Simulation summary

413 MAX phase Ti4AlN3, Ca atom occupying a Ti lattice site (3-fold site), 3.12% Ca doping
functional: r2SCAN meta-GGA
remark: doubtful: the moment doesn't fit the electron count, so bands are partly filled on this k-mesh
computed electronic gap between occupied and empty levels: 0.000 eV

ilmenite CdSnO3, Lu atom occupying a Sn lattice site, 1 in every 8 substituted
functional: MS-PBEl
computed width of the largest electronic gap close to E_F: 1.459 eV
computed electronic gap between occupied and empty levels: 0.000 eV
expt.: undoped CdSnO3 (ilmenite, R-3): band gap 3.07 eV

orthorhombic TiIr5(0 1 0) (Cmmm), 11.6 Å thick
functional: HISS
workfunction: 5.04 eV

tetragonal Sr2Ag2In(1 0 1) (P4/mbm), 9.4 Å thick
functional: HSE06 hybrid DFT
remark: doubtful: it includes the strain energy of another functional's geometry
specific surface energy: 0.58 J m-2

KNO2 (P21/c), (001) surface, 10.1 Å film
functional: DFT-LDA
VBM depth below vacuum: 5.08 eV

Al2S3, Zn substituting for Al (6-fold site) in a sheet, 1 in 8
functional: HSE06 hybrid DFT
remark: doubtful
E_vac − E_CBM: 6.72 eV

monoclinic Rh5NiIn6(0 0 1) (P2/m), 20.5 Å thick
functional: PET-OMat-S (machine-learned potential)
specific surface energy: 0.94 J m-2

GdTlTe2 (R-3m)
functional: HSE06 hybrid DFT
computed band-gap energy: 0.55 eV

monoclinic CdZn4Se4Te (C2)
functional: r2SCAN meta-GGA
effective mass of electrons: 0.11 m0

VP (I41md), (100) surface, 14.1 Å film
functional: HSE06 hybrid DFT
computed band-gap energy: 0.00 eV

rhombohedral Ga4Al2PAs5 (R3)
functional: WC
remark: doubtful: it includes the strain energy of another functional's geometry
E_f: -0.36 eV atom⁻¹

beta-SrHfS3, Sc atom occupying a Sr lattice site, 1 in every 8 substituted
functional: MACE-MPA-0 (machine-learned potential)
energy of substitution: 1.11 eV

Ca4AuSnN2 (Amm2), (010) surface, 8.7 Å film
functional: DFT (PBEsol)
computed band-gap energy: 0.00 eV

cubic TiIrCoAl (F-43m), Ru atom occupying an Ir lattice site, 1 in every 8 substituted
functional: DFT (PBEsol)
density of states within about 0.4 eV of the Fermi energy: 0.484 states/eV per atom
spin polarization near E_F: 44.62 %
total spin moment m_s of the cell: 6.976 μB
largest atomic spin magnetic moment: 0.884 μB

monoclinic InGaSe3 (C2/m), Hg atom occupying a Ga lattice site, 1 in every 6 substituted
functional: optB86b-vdW
remark: doubtful: the moment doesn't fit the electron count, so bands are partly filled on this k-mesh
total spin moment m_s of the cell: 0.550 μB
largest atomic spin magnetic moment: 0.098 μB

ScAlN2 (P-4m2)
functional: r²SCAN0
computed band-gap energy: 4.32 eV

trigonal TiNbMo (P3m1), Ta atom occupying a Mo lattice site, 1 in every 9 substituted
functional: r2SCAN meta-GGA
energy of substitution: 0.29 eV

rhombohedral K4ZnSb2(11-20) (R-3m), 11.9 Å thick
functional: DFT (PBEsol)
VBM depth below vacuum: 3.04 eV

monoclinic FeNb2S6 (C2/m), 2D slab, 2 layers thick
functional: rVV10
net spin moment: 0.23 μB per atom

CoCu2Pd6 (Immm)
functional: EAM (force field)
transverse elastic wave velocity in the polycrystal: 2.163 km s⁻¹
θ_D from elastic constants: 302.4 K

tetragonal Ru2ZnAl3 (P4/mmm)
functional: PET-MAD-S 1.6 (machine-learned potential)
isotropic shear modulus μ (Hill approximation): 97.59 GPa
isotropic Young's modulus in the Voigt–Reuss–Hill (VRH) scheme: 241.7 GPa
single-crystal elastic constant C11: 259.2 GPa
single-crystal elastic constant C12: 115.3 GPa
single-crystal elastic constant C13: 91.43 GPa
single-crystal elastic constant C33: 269.8 GPa

triclinic Cs2BaCd2Te4 (P-1)
functional: HSE06 hybrid DFT
computed width of the largest electronic gap close to E_F: 2.222 eV
computed electronic gap between occupied and empty levels: 2.222 eV

monoclinic Pb2CdSeTe2(1 0 0) (C2/m), 13.0 Å thick
functional: HSE06 hybrid DFT
computed direct gap E_g,dir: 1.569 eV

monoclinic K2CN2 (C2/m)
functional: HSE06 hybrid DFT
average volume per atom: 18.3 Å³/atom